Simulation summary

Task: estimate the r2SCAN meta-GGA result for AlCuPdHf [F-43m, cubic].
Answer: occupation n_5d per Hf atom 3.2, occupied Hf 5d band center relative to the Fermi level -2.78 eV, occupation n_4d per Pd atom 9.2, occupied Pd 4d band center relative to the Fermi level -4.03 eV, occupation n_3d per Cu atom 9.7 and occupied Cu 3d band center relative to the Fermi level -3.46 eV

Q: What does r2SCAN meta-GGA give for Al3CuPt4Ca2 [P-4m2, tetragonal]?
A: The N_3d(EF) of Ca in states/(eV·Ca atom) is 0.29, the N_5d(EF) of Pt in states/(eV·Pt atom) is 0.18, the N_3d(EF) of Cu in states/(eV·Cu atom) is 0.14 and the N_3p(EF) of Al in states/(eV·Al atom) is 0.42.

Task: estimate the r2SCAN shifted to the HSE06 gap result for CuSm2RbS4 [Cmcm, orthorhombic].
Answer: long-wavelength limit of the optical refractive index n∞ 2.37, high-frequency relative permittivity 5.62, refractive index n (λ = 589 nm) 2.54, birefringence in the long-wavelength limit 0.139, double refraction for 589 nm light 0.187 and direct absorption onset at α = 1 μm⁻¹ 3.13 eV

Task: estimate the r2SCAN meta-GGA result for CaPd3As [Imma].
Answer: lightness (L*) 78, CIELAB a* 1, CIE 1976 b* coordinate 1 and chroma (C*ab) 2

Q: What does r2SCAN meta-GGA give for TiSc6S8 [Fm-3m, cubic]?
A: The g(EF) is 0.41 per eV per atom.

Q: What does r2SCAN meta-GGA give for ScRuPtSn [I-4m2]?
A: The closest Ru–Sn contact distance is 2.81 angstrom, the closest Sc–Pt contact distance is 2.81 angstrom and the closest Sc–Ru contact distance is 2.81 angstrom.

Q: What does r2SCAN meta-GGA give for SrRaP6 [Cm, monoclinic]?
A: The formation energy is -0.72 eV atom⁻¹.

Task: estimate the r2SCAN meta-GGA result for AlFe6V [P4/mmm, tetragonal].
Answer: plasma frequency 4.34 eV, rms Fermi velocity ⟨v_F²⟩^(1/2) 4.12 ×10⁵ m/s, resistivity–mean free path product (ρλ) 12.8 ×10⁻¹⁶ Ω m², lowest plasma frequency ωp 3.50 eV, maximum plasma frequency 4.70 eV and ρ × λ (best axis) 11.7 ×10⁻¹⁶ Ω m²

Task: estimate the r2SCAN meta-GGA result for U2LiKS5 [I4/mcm, tetragonal].
Answer: principal EFG component Vzz at the K site -0.65 ×10²¹ V/m², electric field gradient asymmetry η at the potassium nucleus 0.00, magnitude of CQ(K) 0.941 MHz, highest nuclear quadrupole resonance frequency of potassium 0.470 MHz, principal EFG component Vzz at the Li site -0.075 ×10²¹ V/m² and electric field gradient asymmetry η at the lithium nucleus 0.00

Q: What does r2SCAN meta-GGA give for Sn2AgPdLa [I-4m2, tetragonal]?
A: The σ_abs/V for a small spherical nanoparticle in water at λ = 400–700 nm is 20 μm²/μm³ and the σ_abs/V for a small spherical nanoparticle in water at λ = 700–1350 nm is 8.2 μm²/μm³.

Q: What does r2SCAN+rVV10 give for NpHI2 [Cm, monoclinic]?
A: The magnitude of ms(Np) with SOC is 3.26 Bohr magnetons.

Q: What does r2SCAN+rVV10 give for Tl2Cs3Br7 [I4/mmm, tetragonal]?
A: The σ_abs/V for a small spherical nanoparticle in water at λ = 400–700 nm is 7.3 μm²/μm³ and the σ_abs/V for a small spherical nanoparticle in water at λ = 700–1350 nm is 15 μm²/μm³.